Calculated properties

AlGa2Te3 (space group C2/m) was studied in r2SCAN+D3(BJ), where its electron effective mass equals 0.25 m_0. LaNaSSe2Sr (space group Cmcm) (at the lattice parameters of SrLaAgSSe2) was studied in DFT-HSE06, where its calculated band gap E_g equals 2.41 eV. Within PET-OMat-S (machine-learned potential), AuHfSnZr5 (space group Pmm2) is found to have an E_f of -0.37 eV atom⁻¹. Within DFT-PBEsol, Ag5Cu4 (space group I4/mmm) is found to have a calculated band gap E_g of 0.00 eV. TiIrAgGa (space group F-43m) was studied in DFT-HSE06, where its calculated band gap E_g equals 0.00 eV. ordered Rb0.8K0.2H (space group R-3m) was studied in DFT-PBEsol, where its E_f equals -0.19 eV atom⁻¹. CuNaS (space group P63/mmc) was studied in DFT-PBEsol, where its atomic volume equals 17.6 Å³ per atom. Within DFT-r2SCAN, Al3Sc2Zn (space group R-3m) (+1.5% (0001) biaxial strain) is found to have a unit-cell parameter a of 5.419 Å, a c-axis length of 12.73 Å, a volumetric mass density of 3.635 g cm⁻³, an average nearest-neighbor distance ⟨d_NN⟩ of 2.785 Å, a d_min(Sc–first shell) of 3.083 Å and a maximum first-shell bond length around scandium of 3.307 Å. STi (space group P63/mmc) (-2.4% (10-10) biaxial strain) was studied in DFT-PBEsol, where its calculated band gap E_g equals 0.00 eV. Within optPBE-vdW, KLuO2 (space group P63/mmc) (remark: without LO-TO splitting) is found to have a highest optical phonon frequency at Γ of 493 cm-1. Al2InP3 (space group P6322) (-3.6% biaxial strain in (10-10), no Poisson relaxation) was studied in DFT (LDA), where its DOS near E_F (about ±0.4 eV) equals 0.269 states/eV per atom. Within DFT-r2SCAN, CoLaO6Po (space group P312) is found to have an E_f of -1.79 eV atom⁻¹. Ni2SnZr2 (space group Cmmm) (+1.5% biaxial strain in (010), no Poisson relaxation) was studied in DFT-r2SCAN (remark: without LO-TO splitting), where its highest optical phonon frequency at Γ equals 239 cm-1. Within MACE-MPA-0 (machine-learned potential), CaOS3Sr3 (space group P4/mmm) is found to have a bulk modulus of 53 GPa. Within DFT-PBEsol, HgS3SnTe2Zn3 (space group Cm) is found to have an atomic volume of 25.1 Å³ per atom. Within LDA (VWN), Sb3Ti2Zn (space group P-4m2) is found to have a DOS near E_F (about ±0.2 eV) of 0.654 states/eV per atom. Within DFT-r2SCAN, As2RhRuY (space group I-4m2) is found to have an E_f of -0.85 eV atom⁻¹. Sc2HfN (space group Immm) was studied in PET-OMAD-S (machine-learned potential), where its bulk modulus equals 99 GPa. Within DFT-HSE06, ordered KCuSe0.25S0.75 (space group Imm2) (+2.4% biaxial strain in (010), no Poisson relaxation) is found to have a lowest ω_opt(Γ) (< 0 if imaginary) of 54.40 cm-1. Au3MgMo2 (space group P4/mmm) was studied in MS-B86bl, where its atomic volume equals 16.2 Å³ per atom. Within Stillinger-Weber (force field), Cd2Zn3Se3Te2 (space group R3m) is found to have an arithmetic mean of the Voigt and Reuss shear moduli of 26.43 GPa, a Young's modulus (Voigt–Reuss–Hill average) of 69.12 GPa, a second-order elastic constant C11 of 101.0 GPa, a second-order elastic constant C12 of 44.06 GPa, a second-order elastic constant C13 of 37.89 GPa and a second-order elastic constant C33 of 97.45 GPa. AuGaPPd4 (space group P4/mmm) was studied in DFT-r2SCAN, where its E_f equals -0.49 eV atom⁻¹. CaCd2O4Rb2 (space group C2/m) was studied in OFR2 (remark: doubtful), where its hole eff. mass (directional harmonic avg.) equals 1.899 m_0. O4SnSr2 (space group Cmce) (-3% (100) biaxial strain) was studied in DFT-PBEsol, where its energy relative to the unstrained structure equals 21.27 meV atom⁻¹ and its average in-plane stress (σ_xx + σ_yy)/2 (tensile > 0) equals -8.019 GPa.